Calculated properties

Within r2SCAN with spin–orbit coupling, LaTeCl (P4/nmm) (remark: The undoped crystal's own electrons and holes change the coefficient by 10 μV/K or more up to 10¹⁹ per cm³ at 900 K, and the second set's often at heavier doping and lower temperature too. Those values hang on the gap, and on giving electrons and holes the same relaxation time. r2SCAN usually makes a gap too narrow. HSE06 gives these bands a gap of 0.89 eV) is found to have an intrinsic a-axis conductivity normalised by the relaxation time τ at 600 K of 0.0053 ×10¹⁸ per Ω m s, an intrinsic a-axis conductivity normalised by the relaxation time τ at 900 K of 0.096 ×10¹⁸ per Ω m s, a relaxation-time-normalized electrical conductivity of the undoped crystal parallel to the c axis at 600 K of 0.0029 ×10¹⁸ per Ω m s and a relaxation-time-normalized electrical conductivity of the undoped crystal parallel to the c axis at 900 K of 0.048 ×10¹⁸ per Ω m s.
Within r2SCAN+rVV10 and r2SCAN, Pb$_2$Se$_5$ (P1) (remark: signs depend on the cell's orientation) is found to have a piezoelectric strain constant d11 of 33.5 pC/N, a piezoelectric strain constant d12 of -3.0 pC/N, a piezoelectric strain constant d13 of 8.7 pC/N, a piezoelectric strain constant d14 of -0.5 pC/N, a piezoelectric strain constant d15 of 7.1 pC/N and a piezoelectric strain constant d16 of -38.3 pC/N.